* In2Al3As5 (space group I-4m2), at 1 GPa: CAM-B3LYP theoretical E_gap 4.20 eV
* ZrS2Br2 (space group C2/m), +2% biaxial strain in the (001) plane, other dimensions held: HSE06+D3 theoretical lowest direct band-gap energy E_dir 2.416 eV, elastic strain energy 5.152 meV atom⁻¹, mean in-plane stress (negative in compression) 1.561 GPa
* ordered Ga0.5Al0.5Sb (space group P2/m): r²SCAN Debye temperature from elastic constants 271.4 K
* Al2As3B2P (space group Cm): GGA-PBEsol ΔHf -0.07 eV/atom